Simulation summary

clean Co(0001), reaction butanal → C4H7O* + H* (by C-H scission), 0.84 nm² cell / r²SCAN+rVV10 / Bader charge of the reacting Co atom at the transition state: 0.03 e / Bader charge of the reacting C atom at the transition state: 0.43 e / Bader charge of the reacting H atom at the transition state: -0.09 e